Simulation summary

Ag2SnPbTe4 in Fmm2, #42 (on the lattice of Ag2SnGeTe4) was studied in GGA-PBEsol, where its average nearest-neighbor distance equals 2.743 Å and its mean Pb-site bond distance (CN = 4) equals 2.993 Å. Within GGA-PBEsol, Hf2TiPd2Ni2Sb4 in Pm, #6 (at 8 GPa) is found to have a DOS near EF (about ±0.4 eV) of 0.396 states/eV per atom. CH4 in I-43m (at 1 GPa) was studied in HSE06+D3, where its calculated band gap equals 9.7 eV. Within PET-MAD-S 1.6 (machine-learned potential), PbAu2SiS4 in I222, #23 is found to have a formation energy from the elements of -0.5 eV atom⁻¹. Within GGA-PBEsol, Nb2TaSiGe5 in C2, #5 (+1.2% biaxial strain in the (001) plane) is found to have a DOS near EF (about ±0.2 eV) of 0.383 states/eV per atom, an E(ε) − E(0) of 4.930 meV/atom and an average in-plane stress (tensile positive) of 4.147 GPa. YSc2ZnN in P4/mmm was studied in MACE-MPA-0 (machine-learned potential), where its formation energy from the elements equals -0.9 eV atom⁻¹. Within r2SCAN+D3(BJ), C4H20Al4Cl2P2O6 in P-1 (remark: doubtful) is found to have a harmonic average of the effective mass of holes over crystal directions of 2.476 m₀. Ti2V3Fe in R-3m was studied in GGA-PBEsol (remark: without LO-TO splitting), where its highest optical phonon frequency at Γ equals 403 cm^-1. Ti2VSi3 in Amm2, #38 was studied in LDA, where its atomic volume equals 13 A^3/atom. PtAg3 in I4/mmm (on the lattice of PtZn3) was studied in OFR2, where its DOS near EF (about ±0.2 eV) equals 0.282 states/eV per atom and its Fermi-surface average of vF equals 9.529 10⁵ m/s. ordered Mo0.5W0.5N in P-6m2, #187 (at 10 GPa) was studied in r²SCAN, where its DOS near EF (about ±0.4 eV) equals 0.524 states/eV per atom. Within LDA, Cs2MnF6 in P-3m1 (+1% biaxial strain in the (0001) plane) is found to have a net magnetic moment μ of 0.3 Bohr magnetons per atom. LaGaPBi in C2221, #20 was studied in WC (remark: doubtful: it includes the strain energy of another functional's geometry), where its formation energy from the elements equals -0.7 eV atom⁻¹. Within GGA-PBEsol, CoCd2 in Fddd is found to have a net magnetic moment μ of 0.4 Bohr magnetons per atom. MnFeGe in Pmmn, #59 (at 8 GPa) was studied in PBEsol+DMFT, where its calculated band gap equals 0.0 eV. RhNi3Ag2 in Amm2, #38 was studied in r²SCAN, where its mass density equals 10.22 g cm⁻³, its average nearest-neighbor distance equals 2.543 Å, its unit-cell edge length a equals 4.332 Å, its cell length b equals 7.897 Å, its cell parameter along the c axis equals 4.700 Å and its mean Ni-site bond distance (CN = 12) equals 2.655 Å.